As dangling bond (backed by two Ga and one In) with Se in place of the As near the interface of Al2O3 on In0.5Ga0.5As(110), 0.6 Å into the In0.5Ga0.5As from interface 1, the upper (110) face of In0.5Ga0.5As against Al2O3
functional: r2SCAN
remark: one site in one model; the defect moves or rebonds away from this site; not checked against measurements
passivation reaction energy (negative if exothermic) exchanging atoms with trigonal Se and grey As (Fermi level at mid-gap of In0.5Ga0.5As): -0.62 eV

an As dangling bond (backed by two Ga and one Al) with Se in place of the As near the interface of Al2O3 on As-terminated GaAs(001), 1.0 Å into the GaAs from interface 2, the lower As-terminated (001) face of GaAs against Al2O3
functional: r2SCAN
remark: one site in one model; not checked against measurements
passivation reaction energy (negative if exothermic) exchanging atoms with trigonal Se and grey As (Fermi level at mid-gap of GaAs): -0.77 eV